r²SCAN-D4/SMD//B3LYP-D4 gives the aqueous cleavage of the Si-Si bond of SiH-Si at a corner of a ten-atom cage cut from silicon and capped with H, as on a (111) face (a cluster model of silicon) by HF2⁻ (3 further explicit waters, etchant at 1 mol/L, associative path) (remark: this method missed its lab check; a lower path may exist) an overall free-energy barrier ΔG‡ (25 °C, largest climb from the reactants or any earlier minimum) of 119.2 kJ/mol and a log10 of the reaction rate per bond in 1/s from the Eyring equation at 25 °C with 1 M etchant of -8.1.

scalar-relativistic r²SCAN gives an isolated pair of neutral He and Ne atoms (lowest electronic state found, spin-unrestricted) a difference between the numbers of majority- and minority-spin electrons at 1.2 Å of 0.00, a difference between the numbers of majority- and minority-spin electrons at 1.3 Å of 0.00, a difference between the numbers of majority- and minority-spin electrons at 1.4 Å of 0.00, a difference between the numbers of majority- and minority-spin electrons at 1.5 Å of 0.00, a difference between the numbers of majority- and minority-spin electrons at 1.6 Å of 0.00 and a difference between the numbers of majority- and minority-spin electrons at 1.8 Å of 0.00.

CCSD(T)//PBE0-D3(BJ) predicts that the gas-phase reaction BH2(NHtBu) → BH + tBuNH2 (remark: not checked against measurements) has a 298 K reaction enthalpy of 480.1 kJ/mol.

transition-state theory on optB88-vdW//r²SCAN+rVV10 gives the reaction N-H* + TiI4 → N-TiI3* + HI on amorphous Si$_3$N$_4$ surface with 4.3 NH$_2$ nm⁻² and 4.3 NH nm⁻² (1.16 nm² slab cell, gas phase at 10 Pa) (remark: r2SCAN+rVV10 missed its lab check on sticking probabilities; its edge-sharing tetrahedra may be unusually reactive; one patch of a glass that a learned potential made; the slab has a lower form) an activation energy of the reaction from the adsorbed state, from the local Arrhenius slope at 250 °C of 0.49 eV, a log10 of the first-order rate constant for reaction of the adsorbed species, in s⁻¹, at 250 °C of 6.5 and a log10 of the reactive uptake coefficient at 250 °C of -0.2.

PBEsol on r²SCAN geometries gives amorphous Ta$_{50}$C$_{25}$N$_{25}$ with one Ta atom replaced by Na (mean across local environments, one per site) (remark: not checked against measurements; a learned potential made the glass; only 1 site gave a value; sites were chosen for an easy hop of the host's atom) a binding energy to a neighboring Ta vacancy (positive = attractive) of -0.17 eV, a barrier to jump into a neighbouring Ta vacancy of 0.46 eV and an activation energy of the vacancy hop relative to that of Ta itself (difference in barriers minus vacancy binding) of -1.15 eV.

HSE06 on r²SCAN geometries predicts that HfO2 (space group P21/c) (baddeleyite structure, axes a < b < c, β = 100°, in shear on (110) along [001], other stresses relaxed) (remark: the same calculation in r2SCAN missed its lab check) has an ideal shear strength (estimated at the r2SCAN peak strain) of 9.95 GPa.

HSE06 on r²SCAN geometries predicts that an O atom (bonded to 1 Ga and 2 Zn; 2.84 Å from the defect) at an O vacancy holding two H (charge +2; as one H on metal and a hydroxyl; the missing O was bonded to 3 In and 1 Ga; nearest metals In at 2.1 Å, In at 2.2 Å, Ga at 2.3 Å, In at 2.4 Å and Ga at 3.4 Å) in InGaZnO$_4$ (amorphous) (remark: such values missed their lab check; a learned potential made the glass) has a C_Q (e²qQ/h) of ¹⁷O of 5.23 MHz.

RPBE ΔSCF on r²SCAN+rVV10 geometries gives a surface Mo atom (bonded to O and 10 Mo, and to P of the adsorbate; 1.1 Å below the adsorbate-free surface's top heavy atom) beside intact adsorbed PH3 on Mo(110), with half a layer of O in threefold hollows (2×1) (coverage 0.89 per nm²) (remark: its lab check passed, but had no case like this) a Mo 3d5/2 core-electron binding energy (CEBE) from E$_F$ on a scale anchored to one measured line of 227.89 eV and a ΔBE(Mo 3d5/2) vs. the substrate peak of 0.00 eV.

dielectric-dependent r²SCAN hybrid on r²SCAN geometries gives Fe substituting for Si at the Lomer dislocation in Si (space group Fd$\bar{3}$m, cubic) (Burgers vector 1/2⟨110⟩, line along ⟨110⟩, glide plane (001), core structure: 5/7 ring, one defect per 15.4 Å of line) (remark: the same calculation in r2SCAN missed its lab check; the crystal between the cell's cores is strongly sheared) a dislocation binding energy of the defect with charge -1, positive if attractive of 0.97 eV.

r²SCAN+rVV10 predicts that the reaction CH3* + H* → CH4(g) (recombinative desorption) at two bonded surface atoms (Ge-CH3 and Ge-H) on otherwise H-terminated Ge(110) (1.36 nm² surface cell) (remark: not checked against measurements; the surface rearranged as it relaxed) has a reaction energy to the separated products of 0.99 eV, a reaction energy to the adsorbed products, before desorption of 0.82 eV and an E$_{des}$ of the gaseous product of 0.16 eV.

HSE06 ΔSCF on r²SCAN geometries gives Bi$_{\mathrm{Sn}}$ in cassiterite (SnO$_2$) (charge +1, atom: Sn with 6 O at 2.05 to 2.09 Å, 3.2 Å from the defect) (remark: such values missed their lab check, which had only other elements) a ΔBE(Sn 3d) vs. defect-free bulk of 0.42 eV.

r²SCAN predicts that O at the coincidence interface of Ru(0001) with O-terminated α-quartz SiO2(0001) (one solute atom per 0.82 nm², matched at 13:4 surface cells, rotated by 13.9°, SiO2 strained by -0.9% and -0.9%) (remark: this method missed its lab check; an idealized interface, with no sites tried inside the SiO2; the fracture surfaces are metastable; the bare oxygen-rich face may have a lower form) has a change in Griffith work of interfacial separation per solute atom (Rice-Wang, negative if embrittling), solute on the ruthenium fracture surface of -0.89 eV and a Δ(2γ_int), solute on the Ru fracture surface of -0.17 J/m2.

HSE gives germanium-doped tetragonal ZrO$_2$ (P42/nmc) at 12.5% cation substitution, dopants stacked in consecutive adjacent cation planes normal to the polar structure's c axis (σ = 0, Zr$_{28}$Ge$_4$O$_{64}$ supercell) (remark: the same calculation in r2SCAN+rVV10 missed its lab check; the tetragonal cell is distorted, and is tetragonal only on average) a one third of the trace of the static dielectric tensor at fixed strain of 35.1, a minimum principal static dielectric constant (clamped, constant strain) of 18.8, an intermediate principal component of the static permittivity tensor (clamped) of 39.9 and a largest principal static relative permittivity ε^S of 46.7.

rev-vdW-DF2 gives Si(CH3)2(OC(CH3)(CHC(CH3)(O))) adsorbed on Ru(0001) a shortest O–Ru bond length between adsorbate and surface of 2.04 Å, a shortest C–Ru bond length between adsorbate and surface of 2.20 Å, a shortest Si–Ru bond length between adsorbate and surface of 2.38 Å, a d$_{max}$(C-C) within the adsorbate of 1.52 Å, a largest C-O bond length inside the adsorbate of 1.46 Å and an O-Si bond length of the adsorbed species of 1.76 Å.

r²SCAN+rVV10 on rescaled rev-vdW-DF2 geometries predicts that substitutional Zn at the Ru site 1.3 Å below the Al-terminated RuAl(100) surface (remark: the same calculation in rev-vdW-DF2 missed its lab check on pure metals) has a Zn_Ru defect formation energy with chemical potentials from solid Zn and solid Ru of 1.25 eV and a segregation energy ΔE$_{seg}$ referenced to a like site 4.3 Å beneath the surface (negative values favour this site) of 0.96 eV.

harmonic transition-state theory on rev-vdW-DF2 gives the reaction RhO(Cp)* → Rh(Cp)* + O* on Rh(111) (remark: this method missed its lab check on barriers) a log10 of the rate constant of the forward reaction in s⁻¹ at 200 °C of 11.5, a log10 of the rate constant of the forward reaction in s⁻¹ at 300 °C of 11.8, a log10 of the rate constant of the forward reaction in s⁻¹ at 400 °C of 12.0 and a log10 of the reverse rate constant in s⁻¹ at 300 °C, per site at unit coverages of 9.1.

LAK ΔSCF on r²SCAN geometries gives an In atom (with a share of the trapped electrons; neighbours O at 2.12, 2.15, 2.18 and 2.62 Å; nearest metal In at 2.72 Å; 2.85 Å from the defect) at interstitial H (charge -1; as a hydroxyl; nearest metals Ga at 2.4 Å, In at 2.5 Å, In at 2.8 Å, Ga at 2.9 Å and Ga at 3.0 Å) in a-InGaO (In:Ga = 1:2) (remark: not checked against measurements; a learned potential made the glass; it may ionize in a larger cell; metals trap two of the electrons, and in HSE06 such forms are almost never as stable as charge +1; without the cell's charged background, about 0.2 eV higher per unit of positive charge) a ΔE$_B$(In 3d) with respect to the pristine-film In average of -0.85 eV.

r²SCAN+rVV10 predicts that an isolated Zn atom on suspended single-layer h-BN containing a hexavacancy whose 6 edge atoms are each passivated by one H (relaxed adsorption geometry) has a Zn Bader charge of 0.04 e, a m$_{Hirshfeld}$(Zn) of 0.00 Bohr magnetons, a net magnetic moment (spin) of 0 Bohr magnetons, a shortest Zn-H distance of 3.18 Å and a shortest Zn-B distance of 3.82 Å.

r²SCAN with semicore states gives an O atom (bonded to 3 In and 1 Zn at 2.08 to 2.25 Å) in a-InZnO (In:Zn = 2:1) (pristine structure from quench run 2) (remark: such values missed their lab check; a learned potential made the glass) a C_Q (e²qQ/h) of ¹⁷O of -2.16 MHz.

PBE0-D3(BJ)//ωB97X-D3(BJ) predicts that gaseous Sn(NH2)⁻ (triplet, anion of: amidotin) (remark: the singlet is spin-contaminated, so the true gap is probably about twice this) has a singlet energy relative to the triplet (without ZPE) of 0.19 eV.

ωB97M-V without VV10//ωB97X-D3(BJ) predicts that gaseous SeMe(NHMe) (name: methyl(methylamido)selenium) has a molecular dipole moment of 2.06 D.

RPBE//rev-vdW-DF2 gives the elementary step ScCl$_2$* + H* → ScCl* + HCl* on Al/Sc-terminated Al$_3$Sc(111) (remark: only an estimate, as no saddle converged) a reaction barrier referenced to the separately adsorbed reactants of 2.53 eV.

r²SCAN gives the Σ19 (331)[1-10] symmetric tilt grain boundary in rock-salt HfN a largest interstitial void radius, measured to the nearest nucleus of 2.19 Å.

r²SCAN+rVV10 predicts that polar Pca2₁ Hf$_{0.5}$Zr$_{0.5}$O$_2$ containing La on 6.25% of cation sites together with compensating O-site vacancies on 1.56% of O sites ((111) film, in-plane biaxial strain -2%, a single quasi-random Hf$_{15}$Zr$_{15}$La$_2$O$_{63}$ configuration) has a mean Born effective charge on La atoms of 4.32 e, a mean Born effective charge on Hf atoms of 5.23 e, a mean Born effective charge on Zr atoms of 5.29 e and a mean Born effective charge on O atoms of -2.64 e.